Computed values

r²SCAN on r²SCAN+rVV10 geometries run on bare, unpassivated (-111) surface of the monoclinic polymorph of ZrO2, O atom (bonded to C) of intact adsorbed CO, adsorbate coverage of 0.75 per nm² finished: ground-state QTAIM charge of O = -1.11 e
r²SCAN on r²SCAN+rVV10 geometries run on bare, unpassivated (-111) surface of the monoclinic polymorph of HfO2, surface O atom (bonded to 2 Hf, and to Zr of the adsorbate; 0.1 Å above the adsorbate-free surface's top heavy atom) beside the adsorbed product of the step ZrCl4 → ZrCl3* + Cl*, adsorbate coverage of 0.76 per nm² (remark: the product may have lower forms) finished: ground-state QTAIM charge of O = -1.26 e, Bader charge on O in the core-hole state, including the charge of the hole = -0.78 e
r2SCAN run on alpha-quartz SiO2 (P3221), interstitial Ir, charge +3 finished: mean Bader charge on 2 O atoms at 2.0 Å from the defect centre = -1.45 e, mean Bader charge on 2 O atoms at 2.1 Å from the defect centre = -1.45 e, mean Bader charge on 2 O atoms at 2.2 Å from the defect centre = -1.49 e, mean Bader charge on 4 Si atoms at 2.8 Å from the defect centre = 3.22 e, mean Bader charge on 2 Si atoms at 3.5 Å from the defect centre = 3.22 e, mean Bader charge on 2 O atoms at 3.5 Å from the defect centre = -1.60 e
r2SCAN run on hexagonal La2O3, O–Ge defect pair (O_i–Ge_La), q = -1, 4-fold coordinated O site, host O–La bond lengths 2.37–2.45 Å finished: mean Bader charge on 3 O atoms at 1.8 Å from the defect centre = -1.37 e, O Bader charge (one atom, 2.3 Å from the defect center) = -1.36 e, O Bader charge (one atom, 2.7 Å from the defect center) = -1.32 e, mean Bader charge on 3 La atoms at 3.1 Å from the defect centre = 2.09 e, mean Bader charge on 2 O atoms at 3.8 Å from the defect centre = -1.39 e, La Bader charge (one atom, 4.6 Å from the defect center) = 2.12 e
r2SCAN run on alpha-Al2O3 (#167), Zr–C defect pair (ZrAl–CO), net charge +1 e finished: O Bader charge (one atom, 2.1 Å from the defect center) = -1.57 e, Al Bader charge (one atom, 2.1 Å from the defect center) = 2.48 e, Al Bader charge (one atom, 2.2 Å from the defect center) = 2.47 e, Bader charge of one O atom 2.3 Å from the defect center (lower value of the 2 types at that distance) = -1.63 e, O QTAIM charge (single atom, 2.3 Å from the defect centre, higher-valued of 2 site types there) = -1.55 e, O Bader charge (one atom, 2.4 Å from the defect center) = -1.39 e